YSb3Te6 [P21/m] by r2SCAN => ΔE_f -0.49 eV atom⁻¹
sodium silicide [C2/c] by r2SCAN => ΔE_f -0.07 eV atom⁻¹
ScPdBi [P63/mmc] by r2SCAN => ΔE_f -0.60 eV atom⁻¹
LiSbSe2 [I41/amd] by r2SCAN => ΔE_f -0.71 eV atom⁻¹
AgIn3Sb2Te2 [P-4m2] by r2SCAN => ΔE_f -0.30 eV atom⁻¹
MnCu3 [Pm-3m] by r2SCAN => ΔE_f 0.01 eV atom⁻¹
CuMg2GaS4 [I-42m] by r2SCAN+rVV10 => ΔE_f -1.15 eV atom⁻¹
Li7W5O16 [P1] by r2SCAN+U+rVV10 => ΔE_f -2.23 eV atom⁻¹
orthorhombic BeSiN2 [Pna21] by r2SCAN => ΔE_f -1.40 eV atom⁻¹
Ho2CTe [R-3m] by r2SCAN+rVV10 => ΔE_f -1.14 eV atom⁻¹
Fe3Co7 [P4/mmm] by r2SCAN => ΔE_f -0.13 eV atom⁻¹
ordered W0.5Mo0.5O2 [Cmmm] by r2SCAN+U => ΔE_f -2.11 eV atom⁻¹
InGa2AlO6 [C2/c] by r2SCAN => ΔE_f -2.30 eV atom⁻¹
ZrWN2 [P4/mmm] by r2SCAN => ΔE_f -0.84 eV atom⁻¹
diopside (calcium magnesium metasilicate) [C2/c] by r2SCAN => ΔE_f -3.20 eV atom⁻¹; vs measured: formation enthalpy = -3206.2 kJ/mol (diopside, 298 K)
LaMg2Ni9 [R-3m] by r2SCAN => ΔE_f -0.19 eV atom⁻¹
Mg6VO8 [Fm-3m] by r2SCAN+U => ΔE_f -2.92 eV atom⁻¹
BaCoF6 [R-3m] by r2SCAN+U => ΔE_f -2.80 eV atom⁻¹
ThB2C [R-3m] by r2SCAN => ΔE_f -0.59 eV atom⁻¹
Ti2CdC MAX phase by r2SCAN => ΔE_f -0.63 eV atom⁻¹
chalcopyrite CuAlSe2 [I-42d] by r2SCAN+rVV10 => ΔE_f -0.74 eV atom⁻¹
La2SiO2 [I4/mmm], without spin polarization by r2SCAN => ΔE_f -2.48 eV atom⁻¹
GdFe4B [P6/mmm] by r2SCAN => ΔE_f -0.16 eV atom⁻¹
cubic cesium strontium chloride by r2SCAN+rVV10 => ΔE_f -2.68 eV atom⁻¹
Sr3N2 [R-3c] by r2SCAN => ΔE_f -0.65 eV atom⁻¹; vs measured: Sr3N2 (phase not stated): formation enthalpy = -93.4 kcal/mol (298 K)
Na2Cu5Si4O14 [P-1] by r2SCAN+U => ΔE_f -2.07 eV atom⁻¹
YGa3S6 [R-3] by r2SCAN => ΔE_f -1.07 eV atom⁻¹
YCo3B2 [P6/mmm] by r2SCAN => ΔE_f -0.40 eV atom⁻¹
Ba2HgTeO6 [C2/m] by r2SCAN => ΔE_f -1.93 eV atom⁻¹
MnPSe3 [R-3] by r2SCAN+rVV10 => ΔE_f -0.51 eV atom⁻¹
Ba3ZrNb2O9 [P63/mmc] by r2SCAN => ΔE_f -3.24 eV atom⁻¹
CaO3 [Aea2] by r2SCAN => ΔE_f -1.54 eV atom⁻¹